Computed values

HISS predicts that a Co_{Zr} center in monoclinic zirconia (total magnetic moment 4 μB for q = -1 and 3 μB for q = -2) (remark: such barriers missed their lab check, and real ones can be far lower) has a ΔEb for electron capture, q = -1 (classical, from potential energy curves along the configuration coordinate) of 1.71 eV and a Marcus barrier for electron capture in charge state -1 of 1.66 eV.
RPBE ΔSCF on r2SCAN+rVV10 geometries gives an I atom (bonded to 3 Cu of the surface) of reacted SiH2I2 (split into H2ISi (on Cu) and I (on Cu)) on clean Cu(111) (surface coverage 1.14 nm⁻²) (remark: its lab check passed, but had no case like this; other products may be lower) an I 3d5/2 core-level binding energy (CLBE, Fermi-level reference, aligned to one measured peak) of 619.46 eV.